First-principles data

PBE+D3(BJ) run on Hg2OI (space group C2/c, monoclinic), +1.6% uniaxial strain along [100] finished: strain energy = 1.159 meV per atom, stress along the uniaxial loading direction (positive for tension) = 0.932 GPa
GFN1-xTB (tight binding) run on c-boron nitride, +1.5% uniaxial strain along [111] finished: strain energy = 3.822 meV per atom, stress along the uniaxial loading direction (positive for tension) = 13.68 GPa
MACE-MPA-0 (machine-learned potential) run on Ba2ZrPbO6 (space group Fm-3m, cubic), +1% biaxial strain in the (111) plane finished: strain energy = 2.213 meV per atom, average in-plane normal stress (+ tensile, − compressive) = 2.210 GPa
MACE-MPA-0 (machine-learned potential) run on V3Mn3Sn2 (space group Pm), -2% uniaxial strain along [010] finished: strain energy = 2.857 meV per atom, stress along the uniaxial loading direction (positive for tension) = -3.094 GPa
PET-OMat-S (machine-learned potential) run on LiMnSeTe (space group Cm, monoclinic), +1.5% uniaxial strain along [100] finished: strain energy = 0.226 meV per atom, stress along the uniaxial loading direction (positive for tension) = 0.266 GPa
rigid-ion Morse (force field) run on alpha-lithium metaaluminate (space group R-3m, rhombohedral), +1% biaxial strain in the (11-20) plane, other dimensions held finished: strain energy = 2.061 meV per atom, average in-plane normal stress (+ tensile, − compressive) = 4.044 GPa
DFT (PBEsol) run on Pt2In3Al (space group Cmmm), -3% biaxial strain in the (001) plane (remark: doubtful) finished: strain energy = 19.40 meV per atom
PET-OMat-S (machine-learned potential) run on ε-FeSi-type nickel monosilicide, +4.5% uniaxial strain along [110] finished: strain energy = 6.493 meV per atom, stress along the uniaxial loading direction (positive for tension) = 3.674 GPa
GFN1-xTB (tight binding) run on InGa2Al3P6 (space group Cm, monoclinic), +1.6% uniaxial strain along [001], other dimensions held finished: strain energy = 1.806 meV per atom, stress along the uniaxial loading direction (positive for tension) = 1.604 GPa
LAK run on PbSnO2, 2D sheet, +2% biaxial strain in its plane finished: strain energy = 4.710 meV per atom, mean in-plane 2D stress (positive = tensile) = 1.288 N/m
revTPSS run on rhombohedral double perovskite Ba2BiTaO6, -2% biaxial strain in the (0001) plane finished: strain energy = 9.105 meV per atom, average in-plane normal stress (+ tensile, − compressive) = -4.364 GPa
LCBOP (force field) run on C, sheet, +1.5% biaxial strain in its plane finished: strain energy = 14.02 meV per atom, mean in-plane 2D stress (positive = tensile) = 5.464 N/m
PET-OMat-S (machine-learned potential) run on Ti2TaNi2Al11 (space group P4mm, tetragonal), +1% biaxial strain in the (100) plane finished: strain energy = 1.884 meV per atom, average in-plane normal stress (+ tensile, − compressive) = 1.976 GPa
MACE-MPA-0+D3(BJ) (machine-learned potential) run on Al2AsSb (space group R3m), +0.8% biaxial strain in the (10-10) plane finished: strain energy = 1.186 meV per atom, average in-plane normal stress (+ tensile, − compressive) = 0.923 GPa
SevenNet-0+D3(BJ) (machine-learned potential) run on In3GaTe2Se2 (space group P3m1, trigonal), +1% uniaxial strain along [1-100], other dimensions held finished: strain energy = 0.464 meV per atom, stress along the uniaxial loading direction (positive for tension) = 0.486 GPa
DFT-LDA run on La2SSe2 (space group P-6m2, hexagonal), -1% biaxial strain in the (10-10) plane finished: strain energy = 1.548 meV per atom, average in-plane normal stress (+ tensile, − compressive) = -0.703 GPa